DFT results

formula & space group & theory & result \\
\hline
La$_2$Rh$_4$Ga$_3$Al & P$\bar{4}$m2 & r2SCAN meta-GGA & imaginary dielectric function ε$_2$ (interband only) at 0.5 eV 59; imaginary dielectric function ε$_2$ (interband only) at 0.75 eV 52; imaginary dielectric function ε$_2$ (interband only) at 1 eV 38; imaginary dielectric function ε$_2$ (interband only) at 1.25 eV 30; imaginary dielectric function ε$_2$ (interband only) at 1.5 eV 26; imaginary dielectric function ε$_2$ (interband only) at 2 eV 19 \\
Zr4IrPt & P4/mcc & r2SCAN meta-GGA & imaginary dielectric function ε$_2$ (interband only) at 0.5 eV 108; imaginary dielectric function ε$_2$ (interband only) at 0.75 eV 74; imaginary dielectric function ε$_2$ (interband only) at 1 eV 42; imaginary dielectric function ε$_2$ (interband only) at 1.25 eV 39; imaginary dielectric function ε$_2$ (interband only) at 1.5 eV 29; imaginary dielectric function ε$_2$ (interband only) at 2 eV 21 \\
MgIn$_8$ & I4/mmm & r2SCAN meta-GGA & imaginary dielectric function ε$_2$ (interband only) at 3 eV 3.8; imaginary dielectric function ε$_2$ (interband only) at 5 eV 0.82 \\
Y$_6$Ge$_2$TeS$_3$ & C2/m & r2SCAN meta-GGA & imaginary dielectric function ε$_2$ (interband only) at 0.5 eV 3.9; imaginary dielectric function ε$_2$ (interband only) at 0.75 eV 11; imaginary dielectric function ε$_2$ (interband only) at 1 eV 7.9; imaginary dielectric function ε$_2$ (interband only) at 1.25 eV 8.5; imaginary dielectric function ε$_2$ (interband only) at 1.5 eV 8.6; imaginary dielectric function ε$_2$ (interband only) at 2 eV 8.5 \\
Hf$_3$Au$_4$ & I4/mmm & r2SCAN meta-GGA & imaginary dielectric function ε$_2$ (interband only) at 3 eV 18; imaginary dielectric function ε$_2$ (interband only) at 5 eV 11 \\
Ti$_4$AgGa$_5$ & P4/mmm & r2SCAN meta-GGA & imaginary dielectric function ε$_2$ (interband only) at 3 eV 16; imaginary dielectric function ε$_2$ (interband only) at 5 eV 12 \\
Rh$_5$CuZn$_2$B$_2$ & P4/mbm & r2SCAN meta-GGA & imaginary dielectric function ε$_2$ (interband only) at 0.5 eV 60; imaginary dielectric function ε$_2$ (interband only) at 0.75 eV 47; imaginary dielectric function ε$_2$ (interband only) at 1 eV 33; imaginary dielectric function ε$_2$ (interband only) at 1.25 eV 27; imaginary dielectric function ε$_2$ (interband only) at 1.5 eV 22; imaginary dielectric function ε$_2$ (interband only) at 2 eV 17 \\
PdSnAs & P2$_1$/c & r2SCAN meta-GGA & imaginary dielectric function ε$_2$ (interband only) at 3 eV 22; imaginary dielectric function ε$_2$ (interband only) at 5 eV 7.1 \\
RuIrPd & P3m1 & r2SCAN meta-GGA & imaginary dielectric function ε$_2$ (interband only) at 3 eV 19; imaginary dielectric function ε$_2$ (interband only) at 5 eV 5.5 \\
Ta$_2$CrFe & Cmcm & r2SCAN meta-GGA & imaginary dielectric function ε$_2$ (interband only) at 3 eV 20; imaginary dielectric function ε$_2$ (interband only) at 5 eV 13 \\
Pt$_5$Ag$_6$ & C2/m & r2SCAN meta-GGA & imaginary dielectric function ε$_2$ (interband only) at 3 eV 11; imaginary dielectric function ε$_2$ (interband only) at 5 eV 4.8 \\
WPd$_6$Pt$_2$ & C2/m & r2SCAN meta-GGA & imaginary dielectric function ε$_2$ (interband only) at 3 eV 17; imaginary dielectric function ε$_2$ (interband only) at 5 eV 5.2 \\
Ti$_5$Sn$_3$ & P6$_3$/mcm & r2SCAN meta-GGA & imaginary dielectric function ε$_2$ (interband only) at 3 eV 11; imaginary dielectric function ε$_2$ (interband only) at 5 eV 9.8 \\
ZrAl$_4$C$_4$ & P$\bar{3}$m1 & r2SCAN meta-GGA & imaginary dielectric function ε$_2$ (interband only) at 3 eV 2.9; imaginary dielectric function ε$_2$ (interband only) at 5 eV 8.8 \\
Sc$_3$MgO & Cmcm & r2SCAN meta-GGA & imaginary dielectric function ε$_2$ (interband only) at 0.5 eV 44; imaginary dielectric function ε$_2$ (interband only) at 0.75 eV 37; imaginary dielectric function ε$_2$ (interband only) at 1 eV 25; imaginary dielectric function ε$_2$ (interband only) at 1.25 eV 21; imaginary dielectric function ε$_2$ (interband only) at 1.5 eV 20; imaginary dielectric function ε$_2$ (interband only) at 2 eV 12 \\
Ti$_3$Ta$_3$Pt$_2$ & R32 & r2SCAN meta-GGA & imaginary dielectric function ε$_2$ (interband only) at 0.5 eV 76; imaginary dielectric function ε$_2$ (interband only) at 0.75 eV 57; imaginary dielectric function ε$_2$ (interband only) at 1 eV 43; imaginary dielectric function ε$_2$ (interband only) at 1.25 eV 50; imaginary dielectric function ε$_2$ (interband only) at 1.5 eV 50; imaginary dielectric function ε$_2$ (interband only) at 2 eV 36 \\